DFT results

Ba₂Au₇Ga₂ (C2/m, monoclinic) by r2SCAN → plasma frequency 3.59 eV, rms electron group velocity at EF 6.39 ×10⁵ m/s, figure of merit ρ0λ 26.1 ×10⁻¹⁶ Ω m², ωp,min 2.68 eV, maximum plasma frequency 4.38 eV, best-axis ρλ 18.7 ×10⁻¹⁶ Ω m²
Hf5Ru4Al (P4/mmm) by r2SCAN → plasma frequency 2.67 eV, rms electron group velocity at EF 3.08 ×10⁵ m/s, figure of merit ρ0λ 23.3 ×10⁻¹⁶ Ω m², ωp,min 2.38 eV, maximum plasma frequency 2.81 eV, best-axis ρλ 22.6 ×10⁻¹⁶ Ω m²